Calculated properties

| formula | symmetry | case | theory | remark | Fermi contact term for ⁶⁹Ga [MHz] | axial hyperfine coupling constant b of ⁶⁹Ga (with A∥ = a + 2b) [MHz] |
|---|---|---|---|---|---|---|
| monoclinic Ga<sub>2</sub>O<sub>3</sub> | - | Hg on the Ga site, charge +1, spin 1, on the Ga site with 6 O at a mean 2.00 Å, about Cs symmetry, nucleus: Ga with 4 O at 1.82 to 1.86 Å, 3.39 Å from the atom with the most spin, mean of 2 alike | r2SCAN on HSE06 geometries | the isotropic part lacks core polarization; in a test radical the isotropic part was over 25% off the all-electron value | -19.3 | 0.92 |
| wurtzite GaN | P6<sub>3</sub>mc, hexagonal | interstitial W atom, charge +1, spin 1/2, about Cs symmetry, nucleus: Ga with 4 N at 1.89 to 1.98 Å and 1 W at 2.57 Å, 2.57 Å from the atom with the most spin | DFT-HSE06 | the isotropic part lacks core polarization | -34.1 | 2.78 |